Formula; Case; Theory; Remark; Result
α-phase Al2O3(0001) surface after hydroxylation, with an areal density of bridging OH of 15.3 nm⁻²; "reaction O-AlEt2* + OH → O-AlEt(OH)* + Et (ligand's substitution by a radical; following O-H* + AlEt3 → O-AlEt2* + C2H6; the grafted Al is bonded to one O and one OH of the surface), lateral cell area of 1.37 nm²"; rev-vdW-DF2//r2SCAN+rVV10; not checked against measurements; energy change on going from the separated reactants to the separated products -2.59 eV
Ru at the Σ7 (321)[-111] symmetric tilt grain boundary in fcc Rh; one solute atom per 0.81 nm²; RPBE; the same calculation in r2SCAN missed its lab check; solute segregation energy to the lowest-energy site from a substitutional site in bulk Rh (negative if bound) -0.05 eV
F-covered InP(110) at a coverage of 2.7 F atoms/nm², starting from the clean surface; A = 1.47 nm² per surface cell; HSE06//r2SCAN+rVV10; "a rebuilt layer, which a real surface needn't reach; r2SCAN+rVV10 missed its lab check on level shifts"; "valence band edge of the top half of the slab, referenced to the vacuum level -6.61 eV; vacuum-referenced CBM projected on the upper half of the slab -4.85 eV"
the aqueous cleavage of the Zr-O bond of Zr(OH)3-OZr(OH)3 (a cluster model of ZrO2) by acid hydrolysis with H3O⁺; 1 further explicit water, etchant at 1 mol/L, hydrolysis; ωB97M-V/SMD//B3LYP-D4; "this method missed its lab check; a structure keeps a stray imaginary mode; the metal has fewer neighbors than in many solids, so may react far more easily than its film; the metal may hold too few waters; with so few waters the barrier may be far off; ωB97M-V's barriers on metals are below measured ones; forms with a further bridge, which can be much lower, were left out"; "largest free energy barrier at 25 °C measured from the reactants or any preceding minimum 54.7 kJ mol⁻¹; log10(k_Eyring/s⁻¹) per bond at 25 °C with 1 mol/L etchant 3.2"
amorphous In-Ga oxide (In:Ga = 3:1); "O atom (of a hydroxyl; neighbours In at 2.17 Å (which has 6 O), In at 2.20 Å (6 O); H at 0.972 Å; 0.97 Å from the defect) at interstitial H (charge -1; as a hydroxyl; nearest metals In at 2.4 Å, In at 2.6 Å, In at 2.8 Å, In at 2.8 Å and In at 3.5 Å)"; r2SCAN ΔSCF; "a learned potential made the glass; it may ionize in a larger cell; metals trap two of the electrons, and in HSE06 such forms are almost never as stable as charge +1; includes a lasting rearrangement of the glass; without the cell's charged background, about 0.2 eV higher per unit of positive charge"; core-electron binding energy shift ΔCEBE of O 1s from the O mean in the defect-free film 1.39 eV
Ti at the Σ11 (332)[1-10] symmetric tilt grain boundary in fcc Al; one solute atom per 1.12 nm²; RPBE; "only its sign in r2SCAN was checked against measurements; may depend on the cell's size"; free-surface minus interface segregation energy per solute atom (Rice-Wang, negative = embrittling), with the solute at its as-cleaved surface site 0.50 eV
short-circuited metal-ferroelectric-metal capacitor with (001)-oriented Pca21 Hf0.5Zr0.5O2 and RuAl(110) electrodes; 8 cation planes thick, ordered alloy, CsCl-type RuAl strained to fit the film, abrupt single-domain model, polarization counted from cubic fluorite, with 1/2 O removed and 1/2 N added for each outermost cation at its top interface, at the bottom electrode; PBEsol with a finer k-mesh on r2SCAN+rVV10 geometries; "the same calculation in r2SCAN+rVV10 missed its lab check; includes any change in the interface's bonding"; Φn(P away from electrode) − Φn(P toward electrode) -0.04 eV
interstitial H in amorphous SnO2; 156-atom sample no. 2; HSE06 + transition-state theory with r2SCAN prefactors; "a learned potential made the glass; the activation energy is too high, to judge by measurements on In-Ga-Zn oxides"; "log10 of the defect diffusion coefficient in cm²/s for charge state +1 at 100 °C -22.4; log10 of the defect diffusion coefficient in cm²/s for charge state +1 at 200 °C -17.8; log10 of the defect diffusion coefficient in cm²/s for charge state +1 at 300 °C -14.9; log10 of the defect diffusion coefficient in cm²/s for charge state +1 at 400 °C -12.8"
a-HfO2 surface prepared with 6.7 OH per nm² and then dosed to an uptake of 0.8 HF per nm²; A = 1.20 nm² per surface cell; r2SCAN+rVV10; "a rebuilt layer, which a real surface needn't reach; from a provisional projection; one patch of a glass that a learned potential made"; initial-state average ICOHP of the back bonds to O left unbroken, for surface Hf that gains 1 added F neighbors -4.87 eV
gas-phase ion-pair formation e⁻ + InCl2(SMe) → InCl2⁻ + SMe⁺ (rearranged) + e⁻; -; ωB97M-V//ωB97X-D3(BJ); not checked against measurements; reaction threshold energy from thermochemistry at 0 K 7.35 eV
the gas-phase dissociation CrCpF → CrF + Cp; -; PBE0-D3(BJ)//ωB97X-D3(BJ); not checked against measurements; BDE at 0 K 3.08 eV
gaseous HfCp2(OMe)2; name: bis(cyclopentadienyl)dimethoxohafnium; binary-encounter-Bethe (BEB) theory on G0W0 levels//ωB97X-D3(BJ); not checked against measurements; "electron collisional ionisation rate coefficient in a Maxwellian plasma with kT_e = 2 eV 1.5e-15 m³/s; electron collisional ionisation rate coefficient in a Maxwellian plasma with kT_e = 3 eV 1e-14 m³/s; electron collisional ionisation rate coefficient in a Maxwellian plasma with kT_e = 5 eV 5.8e-14 m³/s; electron collisional ionisation rate coefficient in a Maxwellian plasma with kT_e = 10 eV 2.8e-13 m³/s"